* In1 P1 S3 (space group No. 71): DFT-PBEsol atomic volume 22.5 Å3/atom